* Ti3VB4 in Pm, +3% biaxial strain in the (001) plane: AM05 near-Fermi-level density of states (DOS, window half-width ≈ 0.2 eV) 0.545 states/eV per atom
* delta-WN in P-6m2: CHGNet 0.3.0 (machine-learned potential) elastic modulus C<sub>44</sub> 69.79 GPa, Poisson's ratio ν<sub>H</sub> in the Hill approximation 0.401, aggregate compressional wave velocity V<sub>P</sub> 5.254 km/s, polycrystalline shear wave velocity 2.138 km/s, θ<sub>D</sub> from elastic constants 330.1 K
* Ga5N2As3 in C2: PET-OMat-S (machine-learned potential) volume per atom 18.0 Å^3/atom
* TiSiC<sub>2</sub> in P-4m2: PBEsol hole effective mass m<sub>h</sub>* harmonically averaged over directions 1.221 m_0
* MgSn2TeO6 in Fm-3m: HSEsol calculated E<sub>g</sub>^dir 3.179 eV
* AlGa<sub>2</sub>N<sub>3</sub> in Cc, -1.5% axial strain in the [100] direction: PBE average electron effective mass 0.22 m_0
* Hf<sub>4</sub>Cr<sub>2</sub>BN in P-3m1: MACE-MPA-0 (machine-learned potential) volume per atom 15.8 Å^3/atom
* ordered Ge<sub>0.5</sub>Si<sub>2.5</sub>N<sub>4</sub> in I-4, biaxial ε<sub>∥</sub> = +2%, (110) plane: r²SCAN volume per atom 10.1 Å^3/atom